DFT results

Crystal; Symmetry; Case; Theory; Remark; Result
MoRh3Co2; #187; -; GGA-PBEsol; -; volume 13.0 Å³/atom
C14H18Ag2Cl4N2; C2/m; -; rVV10; -; volume 11.1 Å³/atom
In2SeS; P2/m; -; GGA-PBEsol; -; formation energy -0.51 eV/atom
ZnGaSnBi3; #44; under +2.25% shear between [001] and [100]; HSE; -; "density of states within about 0.2 eV of the Fermi level 0.072 states/eV per atom; energy relative to the unstrained cell 1.368 meV/atom; shear stress 0.574 GPa"
CuC2N3; #63; under +1.2% shear between [001] and [100]; r²SCAN+D3(BJ); doubtful; hole mass (harmonic mean over directions) 1.013 m_e
BAl3SbAs3; #156; -; r²SCAN; -; volume 22.2 Å³/atom
CuAlSnSe4; Imma; -; PET-OMat-S (machine-learned potential); -; lowest optical phonon at the zone centre (negative if imaginary) 55.72 cm⁻¹
SrMgAl4; #216; -; LDA; -; density of states within about 0.2 eV of the Fermi level 0.474 states/eV per atom
WMoS3Se; -; two-dimensional crystal; GGA-PBEsol; -; lowest optical phonon at the zone centre (negative if imaginary) 126.2 cm⁻¹
GdPd3B; #221; -; r²SCAN; doubtful; calculated band gap 0.00 eV
Rb6H4ClF; #12; -; r²SCAN+D3(BJ); -; volume 27.1 Å³/atom
2H-SrNiO3; -; 3 GPa; rev-vdW-DF2; -; mean electron effective mass 1.21 m_e